First-principles data

formula; space group; system; theory; remark; result
(2×1)-reconstructed Ge(100) with OH/H-capped dimers (one of each per dimer), every OH on the same side of the row; -; removal of one surface atom as GeH(g), 1.28 nm² surface cell; rev-vdW-DF2//r²SCAN+rVV10; "not checked against measurements; an upper bound"; lowest removal energy found among the sites, with any ligands supplied by the surface 4.88 eV
beta-Si3N4; -; Ti–H defect pair (Ti_Si–H_i), most favourable atomic arrangement for each defect charge; HSE06; not checked against measurements; "lowest principal elastic dipole moment at charge +1 and E_F = E_v (positive sign: defect expands the lattice) 11.4 eV; elastic dipole tensor, middle principal component, q = +1, E_F at VBM, positive if the defect expands the lattice 14.5 eV; largest principal elastic dipole component, q = +1, Fermi level referenced to and set at the VBM (positive sign for lattice dilation) 16.3 eV"
reaction Hf(N(CH3)2)Cp(NH)* + H* → HfCp(NH)* + HN(CH3)2* on Hf/N-terminated HfN(100); -; -; rev-vdW-DF2; this method puts whole depositions too far uphill; surface reaction energy ΔE, each adsorbate in its own cell 1.23 eV
diamond (C); -; Na at a substitutional site (Na_C), charge -2, spin 1/2, about C3v symmetry, nucleus: C with 3 C at 1.46 Å and 1 Na at 1.91 Å, 3.15 Å from the atom with the most spin, mean of 3 alike; HSE06; -; "carbon-13 contact hyperfine coupling 5.84 MHz; anisotropic ¹³C HFC A_aniso (A∥ = A_iso + 2A_aniso) 4.71 MHz; spin-up minus spin-down electron count in the atom's Voronoi cell 0.035 electrons; PAW-sphere s spin population of the atom 0.002 electrons; p-projected spin magnetization within the atom's PAW sphere 0.023 electrons"
V_O near the SiO2/relaxed Si0.25Ge0.75(001) interface; -; 0.1 Å into the Si0.25Ge0.75 from interface 1, total charge 0, reaction: Si-Si + H2 → Si-H + H-Si; HISS; "one path at one site in one model; may include a change elsewhere in the stack; not checked against measurements"; reverse energy barrier 2.35 eV
amorphous ternary oxide containing gallium and zinc in a mole ratio of 1 to 2; -; "O atom (neighbours Ga at 1.95 Å (which has 4 O), Ga at 1.95 Å (4 O), Ga at 1.97 Å (3 O), Zn at 2.20 Å (4 O); 2.59 Å from the defect) at an O vacancy (charge 0; the missing O was bonded to 2 Ga and 2 Zn; nearest metals Ga at 1.6 Å, Ga at 1.7 Å, Zn at 2.6 Å, Zn at 2.8 Å and Zn at 3.3 Å), broadened by 1 eV, energy scale aligned to the experimental peak of ZnO"; LAK with a full core hole on r²SCAN geometries; "not checked against measurements; a learned potential made the glass; includes a lasting rearrangement of the glass"; σ_peak of the O K-edge absorption (single peak) 1.51 Mb
zincite (ZnO); -; substitutional Pt impurity at the Zn site (Pt_Zn), charge -1, 1 unpaired electron, off-site Pt, no free-carrier scattering, direction-averaged; PBEsol (partly with r²SCAN force constants) + T-matrix and Boltzmann transport; "the same calculation in r2SCAN missed its lab check on dopants that give free carriers; the defect's scattering is probably a little low; leaves out scattering by the defect's spin or reorientation"; "lattice thermal conductivity (LTC) with 1 × 10^17 defects/cm^3 at T = 300 K 46.2 W/m·K; phonon thermal conductivity at 300 K and a defect density of 1 × 10¹⁸ cm⁻³ 44.9 W/m·K; lattice thermal conductivity at 300 K for a defect concentration of 1 × 10¹⁹ cm⁻³ 37.0 W/m·K; phonon thermal conductivity at 300 K and a defect density of 1 × 10²⁰ cm⁻³ 19.1 W/m·K; phonon thermal conductivity at 300 K and a defect density of 1 × 10²¹ cm⁻³ 5.91 W/m·K"
Si-I; -; Ge–Cu defect pair (Ge_Si–Cu_i), charge 0, spin 1/2, about C2v symmetry, nucleus: Si with 4 Si at 2.36 to 2.39 Å and 1 Cu at 2.71 Å, 2.71 Å from the atom with the most spin; HSE06; probably depends on the cell's size; "spin-up minus spin-down electron count in the atom's Voronoi cell 0.011 electrons; PAW-sphere s spin population of the atom 0.003 electrons; p-projected spin magnetization within the atom's PAW sphere -0.001 electrons; d-projected spin magnetization within the atom's PAW sphere 0.002 electrons"
hexagonal GaN; -; Fe–Sc defect pair (Fe_Ga–Sc_Ga), charge +1, spin 2, about C1 symmetry, nucleus: Ga with 4 N at 1.92 to 1.98 Å, 3.23 Å from the atom with the most spin; DD-PBE0 on HSE06 geometries; the isotropic part lacks core polarization; "⁶⁹Ga isotropic hyperfine coupling 14.7 MHz; dipolar hyperfine coupling T(⁶⁹Ga) (A∥ = A_iso + 2T) 1.93 MHz"
SiH2I2* → SiH2I* + I* on tetragonal WSi2(112), Si-terminated, 4.0 N(CH3)2 nm⁻² precoverage; -; surface cell area 1.24 nm²; RPBE//rev-vdW-DF2; "the barrier may be too high, as the path starts above the reactants' lowest state; the saddle has no imaginary mode on a rigid slab; the layer rearranges into a higher form than its reference, and a lower one may exist; the reactant is unbound in this method, so this means little"; forward barrier E_a,fwd, referenced to the adsorbed reactant 2.18 eV
reactant-side complex (gas-phase protolysis, Ti(NH2)2I2 + NH3 → Ti(NH2)3I + HI); -; singlet state; PW6B95-D3(BJ)//ωB97X-D3(BJ); not checked against measurements; ΔH_298 with respect to the isolated reactants -61.9 kJ/mol
zinc-blende GaAs; F-43m; interstitial Zn, charge +1, 1 unpaired electron, no free-carrier scattering, 1e20 defects/cm³; r²SCAN + T-matrix and Boltzmann transport; "this method missed its lab check on dopants that give free carriers; the defect's scattering is probably a little low; leaves out scattering by the defect's spin or reorientation"; "average rate of phonon scattering by defects at 0.5 THz from bond-stiffness changes alone 0.018 ns⁻¹; average rate of phonon scattering by defects at 1 THz from bond-stiffness changes alone 0.31 ns⁻¹; average rate of phonon scattering by defects at 1.5 THz from bond-stiffness changes alone 3.3 ns⁻¹; average rate of phonon scattering by defects at 2 THz from bond-stiffness changes alone 34 ns⁻¹; average rate of phonon scattering by defects at 3 THz from bond-stiffness changes alone 26 ns⁻¹; average rate of phonon scattering by defects at 4 THz from bond-stiffness changes alone 61 ns⁻¹"